We ran HSE06 on the (100) surface plane of BaMgO2 (P4/nmm) (5.9 Å thick layer) and found that its computed band-gap energy is 3.53 eV.
When CaTlInPbBr6 (R3) is calculated with HSE06 (remark: doubtful), the effective mass of electrons is 0.74 mₑ.